DFT results

According to phonons alone in r²SCAN, at 300 K, LaPt2B2C in I4/mmm has an electron λ_mfp (300 K, r2SCAN) of 5.1 nm.

At the PBEsol level, ScZr2 in P6/mmm shows a ΔH_f of -0.03 eV atom⁻¹.

At the derived from HSE06 and from r²SCAN's bands fitted to HSE06's (with spin-orbit coupling) level, BePo in P63mc (temperature: 300, bands: hse06, carriers: holes, doping: 19) shows a calculated E_g^SOC of 1.52 eV.

According to r²SCAN+U, ZnMo2O4 in Imma has a V/N of 12.1 Å^3/atom.

According to HSE06, Be2HgP2 in P-3m1 has a calculated bandgap of 0.00 eV.

According to optB86b-vdW, BiCd(OH)Te2·5H2O in Cm has a V/N of 14.2 Å^3/atom.

At the HSE06 level, NdCr(BO3)2 in R-3 (temperature: 300) shows a fraction of the scattering of heat-carrying phonons arising from four-phonon (4ph) processes in an HSE06 Boltzmann transport calculation at 300 K of 5.9 %, a phonon mean free path at 50% cumulative lattice thermal conductivity at 300 K (BTE, HSE06) of 35.5 nm and a HSE06 isotope effect P = κ_pure/κ_nat − 1 on the lattice thermal conductivity at 300 K of 1.7 %.

According to DD-RSH-CAM with spin-orbit coupling, Cd5P2I4 in Cm has a calculated DD-RSH-CAM minimum direct gap minus fundamental gap of 0.00 eV.